Calculated properties

S$_4$SeZn$_5$ (space group #160), -1.5% strain applied along the [11$\bar{2}$0] axis
functional: DFT-PBE
orientationally averaged effective hole mass (harmonic average): 0.400 m_0
strain energy: 1.368 meV atom⁻¹
uniaxial normal stress (compression negative): -1.319 GPa